* Pd$_{12}$SnSb$_3$ (P4/mmm): r2SCAN mean Bader charge (Pd) -0.22 e, mean Bader charge (Sn) 0.85 e, mean Bader charge (Sb) 0.61 e